Calculated properties

According to HSE12s, the (001) surface of Ru2Si (C2/m) (10.8 Å film) has an electron work function of 4.4 eV.
At the HSE12 level, Pd₅Sn (110) (C2/m) (10.8 Å film) shows an electron work function of 4.8 eV.
At the SG4 level, Y₃CuZn₂ (101) (P4/mmm) (9.9 Å film) shows an electron work function of 3.3 eV.
At the r2SCAN level, WVO₄ (100) (Pmn2₁) (4.2 Å film) shows an electron work function of 5.1 eV.
At the r2SCAN level, the (110) surface of Sc4PdAg3 (P4/mmm) (9.4 Å film) shows an electron work function of 3.5 eV.
At the PBEsol level, Au₂Zn₂Al (100) (Cmc2₁) (8.7 Å film) shows an electron work function of 4.7 eV.
According to HSE06, ScPdAg (010) (Cmcm) (13.7 Å film) has an electron work function of 4.1 eV.
According to LDA, Sn substituting for Sb in a sheet of SbSe2 (1 in 12) has an electron work function of 5.6 eV.
At the HSE06 level, the (001) surface of Hf2V2C3 (C2/m) (5.0 Å film) shows an electron work function of 3.9 eV.
At the HSE06 level, MnNi₅ (101̄0) (P6̄2m) (7.4 Å film) (remark: doubtful) shows an electron work function of 4.2 eV.
At the HSE06 level, a (11-20) film of CaCu2Al (about 10 Å thick) shows an electron work function of 3.8 eV.
According to HSE06, Pt₅B₂ (001) (C2/c) (11.4 Å film) has an electron work function of 5.7 eV.
According to r2SCAN, Sb_Te in a sheet of WSTe (1 in 12) (remark: doubtful) has an electron work function of 5.1 eV.
According to HSE03, TiTaMo₂ (110) (Cmcm) (10.3 Å film) has an electron work function of 4.1 eV.
According to PBEsol, the (11-20) surface of BaPdCuSi (R3m) (8.4 Å film) has an electron work function of 3.2 eV.
According to PBEsol, Ca₄PtAu (001) (C2/c) (10.9 Å film) has an electron work function of 3.0 eV.
At the GAM level, CoPt₂ (110) (I4/mmm) (3.8 Å film) shows an electron work function of 5.1 eV.
At the r2SCAN level, La₃NiSi₃ (010) (Imm2) (4.3 Å film) shows an electron work function of 2.9 eV.
At the PBEsol level, Pt₆Ag₅ (100) (C2/m) (22.1 Å film) shows an electron work function of 5.4 eV.
According to r2SCAN, TiNi₂ (101̄0) (P6₃/mmc) (12.2 Å film) has an electron work function of 4.2 eV.
At the HSE03 level, a sheet of NbMoS₃Se (Pm) (1 layer) (remark: doubtful) shows an electron work function of 6.0 eV.
According to HSE06, Sc₂Mn₂Ga₂C (010) (C2/m) (6.6 Å film) has an electron work function of 3.6 eV.
At the LDA level, the (100) surface of CrP2 (C2/m) (10.6 Å film) shows an electron work function of 4.9 eV.
According to r2SCAN, ScV₂ (110) (I4/mmm) (6.7 Å film) has an electron work function of 4.0 eV.